Simulation summary

Calculations on the (100) surface plane of TiZrSi (space group P4/nmm) (9.4 Å thick) with BEEF-vdW yield a surface energy per unit area of 2.29 J m⁻².
With r2SCAN, we obtain for CoCaF4 (space group I41/a) a maximum atom-resolved spin moment of 2.650 μB.